formula & system & method & remark & result \\
\hline
the reaction Ru(tmm)(CO)3* → Ru(CH2C(CH)CH2)(CO)3* + H* on Al-terminated RuAl(100) precovered with 1.9 tmm per nm² & 1.61 nm² cell, tmm: trimethylenemethane & rev-vdW-DF2 & this method missed its lab check on clean surfaces' barriers; any barrier to entering the layer is left out & energy of the transition state relative to the gas-phase reactant -0.34 eV \\
the reaction HF* → F* + H* on Rh(111) precovered with 13.9 F per nm² & 1.01 nm² cell & r2SCAN+rVV10//rev-vdW-DF2 & the same calculation in rev-vdW-DF2 missed its lab check on clean surfaces' barriers; the slab's lower magnetic state isn't used & energy of the transition state relative to the gas-phase reactant 1.86 eV; energy of the transition state less that on the clean surface, both relative to the gas 1.60 eV \\
the reaction Si2H6* → 2 SiH3* on Mo(110) precovered with 2.9 (CH3)3CN per nm² & 1.75 nm² cell & r2SCAN+rVV10//rev-vdW-DF2 & the same calculation in rev-vdW-DF2 missed its lab check on clean surfaces' barriers; the path may rise further; any barrier to entering the layer is left out; only an estimate, as no saddle converged & energy of the transition state relative to the gas-phase reactant -0.08 eV \\
the reaction Si2H6* → SiH3SiH2* + H* on Si-terminated Mo3Si(110) & - & optB88-vdW//rev-vdW-DF2 & the same calculation in rev-vdW-DF2 missed its lab check; the barrier may be too low, as DFT didn't follow the whole path & energy of the transition state relative to the gas-phase reactant -1.25 eV \\
the reaction Ni(acac)2* → Ni(CH3C(O)CC(CH3)O)(acac)* + H* on Al/Ni-terminated NiAl(110) precovered with 2.4 CH3 per nm² & 1.64 nm² cell, acac: acetylacetonate & RPBE//rev-vdW-DF2 & any barrier to entering the layer is left out & energy of the transition state relative to the gas-phase reactant 2.71 eV \\
HCHO* → CH₂* + O* on Ir(111) already carrying 13.6 × 10¹⁴ F adatoms/cm² & slab cell with a surface area of 1.03 nm² & rev-vdW-DF2 & this method missed its lab check on clean surfaces' barriers; the barrier may be too high, as the path starts above the reactants' lowest state; any barrier to entering the layer is left out & energy of the transition state relative to the gas-phase reactant -0.19 eV \\
Si₃H₈(ads) → SiH₃SiHSiH₃(ads) + H(ads) on MoSi₂(112) (tetragonal, Si termination, O precoverage 12.1 nm⁻²) & slab cell with a surface area of 1.24 nm² & r2SCAN+rVV10//rev-vdW-DF2 & the same calculation in rev-vdW-DF2 missed its lab check on clean surfaces' barriers; the layer has a lower arrangement that the search missed; the surface itself rearranges; may include a further rebuilding of the surface & energy of the transition state relative to the gas-phase reactant 0.41 eV \\
the reaction chd* → cyclo[CH2CHCHCHCHCH]* + H* on Ru(0001) precovered with 1.9 (EtCp) per nm² & 1.59 nm² cell, chd: 1,3-cyclohexadiene & r2SCAN+rVV10//rev-vdW-DF2 & the same calculation in rev-vdW-DF2 missed its lab check on clean surfaces' barriers; any barrier to entering the layer is left out & energy of the transition state relative to the gas-phase reactant -2.20 eV \\